Within PET-MAD-S 1.6 (machine-learned potential), HfTi3S2Se4Te2 (Cm) (remark: doubtful: it includes the strain energy of another functional's geometry) is found to have a ΔE_mix vs. Pm Hf2SSe2Te and Pm Ti2SSe2Te of 13.57 meV atom⁻¹.